Calculations on iridium at the lead position (Ir_Pb) in B1 lead(II) selenide with r2SCAN+rVV10 yield a Bader charge of the Ir atom in charge state +1 of 0.36 e. Calculations on Ir on Al's site in Al4Sb3As (P-43m) (an ordered alloy) with r2SCAN+rVV10 yield a Bader charge of the Ir atom in charge state +2 of -0.52 e and a Bader charge of the Ir atom in charge state +1 of -0.52 e. With r2SCAN meta-GGA, we obtain for iridium at the copper position (Ir_Cu) in cubic Cu2O (copper(I) oxide) (Pn-3m) a Bader charge of the Ir atom in charge state +2 of 0.35 e, a Bader charge of the Ir atom in charge state 0 of 0.10 e and a Bader charge of the Ir atom in charge state -1 of -0.14 e.